Calculated properties

Zr8CO3 in C2/m, monoclinic, neutral Zr-site vacancy (VZr) (site 2 of 3), 36-atom simulation cell, with respect to the elemental phases; HSE (remark: doubtful: it includes the strain energy of another functional's geometry); formation energy: 2.85 eV
V2TiSe6, neutral Ti-on-vanadium antisite (Ti_V) in a sheet, 27-atom simulation cell, with respect to the elemental phases; WC (remark: doubtful: it includes the strain energy of another functional's geometry); formation energy: -1.35 eV